Calculated properties

formula, case, method, remark, change in entropy from reactants to products at 298 K and 1 bar [J/(mol K)], ZPE contribution to the enthalpy of reaction [kJ mol⁻¹]
abstraction reaction MoO2I2 + CH3 → MoO2I + CH3I in the gas phase, -, ωB97X-D3(BJ), -, 24.9, 14.6
the gas-phase reaction Si(CH3)3(OCH3) + cyclo[OSiH2OSiH2OSiH2] → Si(CH3)3(OSiH2OSiH2OSiH2OCH3), second reactant: a molecular model of a siloxane ring of three Si; surface modeled: silica, ωB97X-D3(BJ), -, -151.0, 3.3
gas-phase formation of Ti(HCOO)I3 and HI from TiI4 and HCOOH by protonolysis, -, ωB97X-D3(BJ), -, 0.3, -14.3
ligand-exchange pathway from HfI4 + Si2H6 to HfHI3 + SiH3SiH2I in the gas phase, -, ωB97X-D3(BJ), -, 37.5, -1.8
addition WOF4(g) + SiH2Cl2(g) → W(SiH2ClO)ClF4(g), -, ωB97X-D3(BJ), -, -154.2, 4.2
gas-phase silylation reaction SiHCl3 + SiH4 → SiH3SiCl3 + H2, -, ωB97X-D3(BJ), -, -15.8, -12.3
gas-phase protolysis Co(tmeda)Cl2 + CH3OH → Co(tmeda)(CH3O)Cl + HCl, tmeda: tetramethylethylenediamine, ωB97X-D3(BJ), -, -9.5, -13.3
gas-phase abstraction Ir(MeCp)(chd) + H → Ir(cyclo[C(CH2)CHCHCHCH])(chd) + H2, "chd: 1,3-cyclohexadiene", ωB97X-D3(BJ), -, 17.3, -9.8
vapor-phase oxidative addition (OA) step CuCl + SiH2Cl2 → Cu(SiH2Cl)Cl2, -, ωB97X-D3(BJ), "a species has a lower, rearranged form; a species is a high-lying triplet, not what would really form", -103.4, -3.4
gas-phase silylation reaction ZrCl4 + SiHCl3 → Zr(SiCl3)Cl3 + HCl, -, ωB97X-D3(BJ), -, -2.0, -7.2
gas-phase formation of MoO2(HCOO)F and HF from MoO2F2 and HCOOH by protonolysis, -, ωB97X-D3(BJ), -, -27.5, -6.6
ligand-exchange pathway from RuOF4 + AlCl3 to RuOClF3 + AlCl2F in the gas phase, -, ωB97X-D3(BJ), -, 19.5, -0.2